First-principles data

r²SCAN predicts that AlO4Sb in P-42_1m has a net magnetization of 0.00 μB/atom.

Boltzmann equation in r2SCAN gives ZrGe2O6 in P-31m (temperature: 300) an isotropic average of the lattice thermal conductivity at 300 K at the r2SCAN level of 17.1 W/mK, a lattice contribution to the thermal conductivity along the least conducting axis at 300 K, calculated by solving the BTE with the r²SCAN functional of 15.90 W/mK, a highest-to-lowest directional ratio of lattice thermal conductivity κl at 300 K obtained by solving the BTE with r2SCAN force constants of 1.12, a mean relative phonon linewidth at 300 K (BTE, r2SCAN) of 1.20 % and a wave-like tunneling fraction of the lattice thermal conductivity at 300 K from the Boltzmann transport equation with r2SCAN of 3.00 %.

perturbation theory (r2SCAN) gives Y3Ag2AuTe6 in P31m (temperature: 900, bands: hse06, carriers: holes, doping: 19) an electronic contribution to the dielectric constant as entered in AMSET of 9.7.

r2SCAN+rVV10 predicts that FO in C2/c has a density ρ of 2.23 g/cm3, a formation energy with respect to competing phases of -51 meV atom⁻¹ and a cohesive energy of 1.96 eV/atom. In the lab, FO (solid) shows a density of 1.912 g/cm³ (108 K, solid state).

perturbation theory (r2SCAN) predicts that AlAuSiTe4 in I-4 (temperature: 600, bands: hse06, carriers: holes, doping: 19) has an electronic contribution to the dielectric constant as entered in AMSET of 10.3.

r²SCAN predicts that B2BeSc in P-3m1 has a modulus of rigidity of 112 GPa and a Young's modulus E of 271 GPa.

r2SCAN, Reuss's bound at 300 K predicts that C2CoTm in Amm2 has a bulk modulus (Reuss bound) at 300 K calculated with r²SCAN of 171.1 GPa.

r2SCAN+rVV10 gives the (001) surface of Cs3NaMgSe2I2 in I-4m2 a surface energy σ of 0.32 J/m2.